Calculated properties

The initial uptake of RuO4 after the inhibitor 1,3-dimethylimidazol-2-ylidene (100 Pa; a full layer wherever it stays) on bare TiN(100) versus amorphous SiO2 with 4.1 OH per nm² (precursor at 10 Pa) was studied in transition-state theory on rev-vdW-DF2//r2SCAN+rVV10 (no better than guessing on published processes) (remark: this method missed its lab check on sticking probabilities; first steps on ideal surfaces, not a film's selectivity; one patch of a glass that a learned potential made; the limits are for a further step that takes 1 s or no time; the slab has a lower form; this approach missed its lab check on selectivity; uptake on SiO2 may be too high; uptake on TiN(100) is rough), where its lower limit of log10 of the uptake rate on TiN(100) over that on SiO2 (350 °C) equals 9.6 and its upper limit of log10 of the uptake rate on TiN(100) over that on SiO2 (350 °C) equals 21.9.